formula & space group & case & functional & remark & result \\
\hline
amorphous InGaZnO4 of low density (5.24 g/cm³) & - & In atom (bonded to 5 O at 2.01 to 2.23 Å), defect-free, quenched sample 3 & r²SCAN with semicore states & such values missed their lab check, which had only other elements; a learned potential made the glass & C_Q(¹¹⁵In) -373 MHz \\
SiO$_2$ & P3$_1$21, trigonal & α-quartz structure, in tension along [0001], other stresses relaxed & r²SCAN & - & transverse strain along [2$\bar{1}$$\bar{1}$0] at 13.8% tensile strain -1.7 %; transverse strain along [2$\bar{1}$$\bar{1}$0] at 15% tensile strain -2.2 %; transverse strain along [2$\bar{1}$$\bar{1}$0] at 17.5% tensile strain -3.1 %; transverse strain along [2$\bar{1}$$\bar{1}$0] at 20% tensile strain -4.1 %; transverse strain along [2$\bar{1}$$\bar{1}$0] at 22.5% tensile strain -5.0 %; transverse strain along [2$\bar{1}$$\bar{1}$0] at 25% tensile strain -5.8 % \\
Ru(acac)3 adsorbed on Ru(0001) precovered with 5.0 H per nm² & - & 1.59 nm² cell, acac: acetylacetonate & r²SCAN+rVV10//rev-vdW-DF2 & the same calculation in rev-vdW-DF2 missed its lab check on clean surfaces; the search may have missed a lower arrangement of the layer & binding energy to the surface (negative if bound) -3.55 eV; ΔE$_{ads}$ relative to the clean surface (positive = weaker adsorption) 0.24 eV \\
CH$_3$OH* → CH$_3$O* + H* on Mo(110) precovered with 6.2 Br/nm² & - & 1.12 nm² cell & rev-vdW-DF2 & this method missed its lab check on clean surfaces' barriers & activation energy (E$_a$) relative to the adsorbed reactant state 0.43 eV; E$_a$,rev (from separately adsorbed products) 1.77 eV; transition-state energy relative to that on the clean surface, both referenced to the gas phase 0.21 eV \\